DFT results

β-SiC, Co$_\text{Si}$ center, total spin moment of 0 μB in the +1 charge state and 1 μB in the 0 charge state | DD-r2SCAN (remark: a lower electronic state was found; such values missed their lab check) | spectral width of the emission at T = 0 K (e⁻ capture, initial q = +1) 0.41 eV | emission FWHM at 0 K for hole capture in charge state 0 0.42 eV